According to PBEsol, CoNi2Cu3Sn6 (space group R-3) has a cell volume per atom of 17.4 Å3/atom.
According to HSE06, Cu4ZnAl (space group C2/m) ((100)-plane biaxial strain: +1.5%, cell clamped out of plane) has a density of electronic states g(E) within roughly 0.2 eV on either side of the Fermi level of 0.219 states/eV per atom, an E(ε) − E(0) of 4.838 meV per atom and an average of the two in-plane principal stresses (tension taken as positive) of 3.875 GPa.
According to BEEF-vdW, MgGa2Se2Te2 (space group C2) has a bulk elastic modulus of 29 GPa.
According to PBEsol, Cs4H4S2TeSe (space group Cm) has an effective mass of electrons of 0.43 m_0.